r2SCAN+rVV10 run on OSc4 (C2/c) finished: DOS near E_F (about ±0.4 eV) = 1.337 states/eV per atom
r²SCAN run on GeNiZr (Pnma) finished: DOS near E_F (about ±0.4 eV) = 0.431 states/eV per atom
r2SCAN+D3(BJ) run on In3Te4 (R-3m) finished: DOS near E_F (about ±0.4 eV) = 0.220 states/eV per atom
mBEEF run on CGe4Si9 (Cm) finished: DOS near E_F (about ±0.4 eV) = 0.052 states/eV per atom
PBEsol run on AlCaGePt2 (P4/nmm), neutral Ca on the Al site (Ca_Al), 30-atom host supercell finished: DOS near E_F (about ±0.4 eV) = 0.515 states/eV per atom
v2-sregTM run on C4LaY (P4/nmm) finished: DOS near E_F (about ±0.4 eV) = 0.287 states/eV per atom
r²SCAN run on F8Fe3H4O2 (C2/m), neutral vacancy on the O sublattice (V_O), 34-atom host supercell (remark: not the ground state) finished: DOS near E_F (about ±0.4 eV) = 0.234 states/eV per atom, spin polarisation in the vicinity of the Fermi level = -100 %, M_tot per cell = 28 Bohr magnetons, highest spin moment of any atom = 4.082 Bohr magnetons
LDA run on Fe13Ge3 (Pm-3m), Mn-on-Ge substitution (Mn_Ge), substituted fraction x = 1/6 finished: DOS near E_F (about ±0.4 eV) = 1.124 states/eV per atom, spin polarisation in the vicinity of the Fermi level = 17.69 %, M_tot per cell = 47.62 Bohr magnetons, highest spin moment of any atom = 2.375 Bohr magnetons
optB88-vdW run on Hf2Pd9Zr (P4/mmm), neutral interstitial H atom (H_i), 24-atom host supercell (remark: doubtful: the average over energy may be far from the value at the Fermi level itself, and can even change the other way) finished: DOS near E_F (about ±0.4 eV) = 0.329 states/eV per atom
r²SCAN run on Ag3LaZn2 (P6/mmm), neutral La self-interstitial (La_i), 36-atom host supercell (remark: doubtful: a label or description may not fit the structure that was computed) finished: DOS near E_F (about ±0.4 eV) = 0.466 states/eV per atom
PBEsol run on Fe3LiO12Sr4 (Im-3m), neutral vacancy on the Fe sublattice (V_Fe), 40-atom host supercell finished: DOS near E_F (about ±0.4 eV) = 0.567 states/eV per atom, spin polarisation in the vicinity of the Fermi level = 14.42 %, M_tot per cell = 14.33 Bohr magnetons, highest spin moment of any atom = 2.300 Bohr magnetons
LDA run on Pd6AgSb (P4/mmm) finished: DOS near E_F (about ±0.4 eV) = 0.783 states/eV per atom
HSE06 run on layered perovskite O4RuSr2 (I4/mmm), Y-on-Sr substitution (Y_Sr), substituted fraction x = 1/10 (remark: doubtful: this method may have relaxed the cell to another structure than the given one) finished: DOS near E_F (about ±0.4 eV) = 0.279 states/eV per atom
r²SCAN run on AgBaGe2Mg (I-4m2), In-on-Ge substitution (In_Ge), substituted fraction x = 1/18 finished: DOS near E_F (about ±0.4 eV) = 0.269 states/eV per atom
r²SCAN run on GeSi6Sn5 (Cm), neutral Si on the Sn site (Si_Sn) (site 4 of 5), 36-atom host supercell finished: DOS near E_F (about ±0.4 eV) = 0.081 states/eV per atom
r2SCAN+D3(BJ)-ATM run on 6H-BaRuO3 (P63/mmc), Cl substituting for O (site 1 of 2), 1 in 18 finished: DOS near E_F (about ±0.4 eV) = 0.665 states/eV per atom
HSE06 run on 2H-NbS2, Si-on-S substitution (Si_S), substituted fraction x = 1/16 finished: DOS near E_F (about ±0.4 eV) = 0.352 states/eV per atom
HISS run on Al2Ca3Ga4 (C2/m), neutral Al on the Ca site (Al_Ca) (13-fold site), 27-atom host supercell finished: DOS near E_F (about ±0.4 eV) = 0.308 states/eV per atom
HSE06 run on AgBa4Zn (P4/mmm), Cd-on-Zn substitution (Cd_Zn), substituted fraction x = 1/4 finished: DOS near E_F (about ±0.4 eV) = 0.920 states/eV per atom
vdW-DF2 run on La2PtRhZn4 (Amm2) finished: DOS near E_F (about ±0.4 eV) = 0.483 states/eV per atom
r2SCAN+D3(BJ) run on ordered Hf0.25Zr0.75Zn2 (P3m1), neutral vacancy on the Zn sublattice (V_Zn) (site 2 of 4), 36-atom host supercell finished: DOS near E_F (about ±0.4 eV) = 0.896 states/eV per atom
PBEsol run on Hf2FeIr2CuGa2 (P-4m2), neutral Ir vacancy (site 1 of 2), 32-atom cell finished: DOS near E_F (about ±0.4 eV) = 0.474 states/eV per atom, M_tot per cell = 0.000 Bohr magnetons, highest spin moment of any atom = 0.000 Bohr magnetons
BEEF-vdW run on Al2Ni (I4/mmm), In-on-Al substitution (In_Al) (10-fold site), substituted fraction x = 1/20 finished: DOS near E_F (about ±0.4 eV) = 0.387 states/eV per atom
HSE06 run on AgAuCu2 (Pmmm), neutral Cu on the Ag site (Cu_Ag), 32-atom host supercell finished: DOS near E_F (about ±0.4 eV) = 0.222 states/eV per atom
rVV10 run on MoNbS3Se (Cm), Bi-on-Se substitution (Bi_Se) (next to 3 Mo), substituted fraction x = 1/6 finished: DOS near E_F (about ±0.4 eV) = 0.475 states/eV per atom, highest spin moment of any atom = 0.000 Bohr magnetons
HSEsol run on Pd2RhSn3Y3 (P31m) finished: DOS near E_F (about ±0.4 eV) = 0.293 states/eV per atom
LDA run on ordered Al0.5Ga0.5SnTe (P2/m) finished: DOS near E_F (about ±0.4 eV) = 0.160 states/eV per atom
PBEsol run on L12 Pt3V, Ga-on-vanadium substitution (Ga_V), substituted fraction x = 1/8 finished: DOS near E_F (about ±0.4 eV) = 0.954 states/eV per atom, spin polarisation in the vicinity of the Fermi level = 59.78 %, M_tot per cell = 7.964 Bohr magnetons, highest spin moment of any atom = 1.391 Bohr magnetons
SOGGA11 run on AgAlCaTl2 (F222) finished: DOS near E_F (about ±0.4 eV) = 0.346 states/eV per atom
r2SCAN+SOC run on Ca2CuPt4Si3 (P-4m2), neutral Cu on the Si site (Cu_Si) (4-fold site), 30-atom host supercell finished: DOS near E_F (about ±0.4 eV) = 0.453 states/eV per atom
N12 run on spinel Co2CuO4, neutral interstitial F atom (F_i), 28-atom host supercell finished: DOS near E_F (about ±0.4 eV) = 0.769 states/eV per atom, spin polarisation in the vicinity of the Fermi level = -19.14 %, M_tot per cell = 2.702 Bohr magnetons, highest spin moment of any atom = 0.247 Bohr magnetons
HSE06 run on AlNb2Ru6Ti3 (Pmm2) (remark: doubtful: the average over energy may be far from the value at the Fermi level itself, and can even change the other way) finished: DOS near E_F (about ±0.4 eV) = 0.247 states/eV per atom